First-principles data

## Co$_{3}$IrSi$_{4}$ [R3, #146]
MACE-MPA-0 (machine-learned potential) results
lowest zone-center optical phonon frequency (negative if imaginary): 122.9 cm⁻¹

## Zr$_{2}$Nb$_{4}$C$_{3}$N$_{3}$ [P3m1, #156]
DFT (PBE) results
lattice constant a: 3.106 angstrom
unit-cell parameter c: 16.37 angstrom
mass per unit volume: 7.675 g cm⁻³
avg. NN distance r$_{NN}$: 2.227 angstrom
minimum first-shell distance around Zr: 2.242 angstrom
largest Zr–ligand distance in the first coordination shell: 2.349 angstrom

## PbF$_{4}$ [I4/mmm, #139], constrained to the SnF$_{4}$ lattice
HSEsol results
calculated minimum direct energy gap: 3.753 eV

## Hg$_{2}$STe [P3m1, #156], constrained to the Cd$_{2}$STe lattice
Stillinger-Weber (force field) results
remark: without LO-TO splitting
top zone-centre optical mode: 327 cm⁻¹